Simulation summary

Ag3Te2 [P-421m] / r2SCAN+rVV10 / elastic constant (C11) 58.5 GPa / elastic constant (C12) 37.8 GPa / elastic constant (C13) 55.9 GPa / elastic constant (C33) 80.7 GPa / elastic constant (C44) 11.2 GPa / elastic constant (C66) 13.3 GPa
Li3FeO4 [P2/c, no. 13] / r2SCAN+U / elastic constant (C46) -21.4 GPa